DFT results

* Ni2Co5Fe7 in P2/m, monoclinic, uniaxial [001] strain of -2%: EAM (force field) V/N 11.4 Å3/atom
* GaCr2 in I4/mmm, tetragonal: DFT (r2SCAN) average DOS within approximately ±0.2 eV of the Fermi level 0.772 states/eV per atom, average Fermi velocity 3.061 10⁵ m/s
* In2Ga2SSe3, sheet, +1.2% biaxial strain in its plane: HSE06@PBE (remark: doubtful) EA 4.34 eV
* GaN in P63/mmc, hexagonal, at a pressure of 1.5 GPa: HSEsol calculated lowest direct bandgap 2.669 eV [experiment: GaN (hexagonal, P63mc) at ambient pressure: band gap 3.44 eV (298 K)]
* NiPdPtRu3 in Pmm2, orthorhombic, ε_biax = +2% in the (001) plane: DFT (PBE) cell length a 2.746 angstrom, b 3.935 angstrom, lattice parameter c 7.890 angstrom, crystal density 12.92 g cm⁻³, mean distance to the closest neighbouring atom 2.544 angstrom, minimum first-shell distance around Pd 2.566 angstrom
* NbLaBa2O6 in C2/m, monoclinic, -3% biaxial strain parallel to (001), zero out-of-plane strain: DFT (PBEsol) calculated bandgap energy 3.15 eV
* ordered In0.25Ga0.75As in Cm, monoclinic: PBE+D3(BJ) V/N 24.8 Å3/atom
* Sr2TiNbO6 in P4/mmm: SevenNet-l3i5 (machine-learned potential) (remark: without LO-TO splitting) ω_max(Γ) 680 cm⁻¹